How well do first-principles methods describe CaCu5-type LaCu5?

Band gap
- calculated, DFT (LDA): 0.00 eV
- calculated, LAK: 0.00 eV
- calculated, RPBE: 0.00 eV
- calculated, MS2: 0.00 eV
- calculated, PW91: 0.00 eV
- calculated, optB86b-vdW: 0.00 eV
- calculated, WC: 0.00 eV
- calculated, DFT-r2SCAN: 0.00 eV
- calculated, DFT-PBEsol: 0.00 eV
- calculated, AM05: 0.00 eV
- calculated, revTPSS: 0.00 eV
- calculated, DFT-PBE: 0.00 eV
- calculated, TPSS: 0.00 eV
- calculated, rev-vdW-DF2: 0.00 eV
- lab: 0 eV (Haucke compound, a metal, no gap)

Debye temperature
- calculated, DFT-PBEsol: 278 K
- calculated, r²SCAN, from the elastic constants: 262 K
- calculated, DFT-r2SCAN: 262 K
- calculated, PET-OMAD-S (machine-learned potential): 262.4 K
- lab: 258.9 K (Haucke compound, polycrystal, calorimetric, low-temperature calorimetry)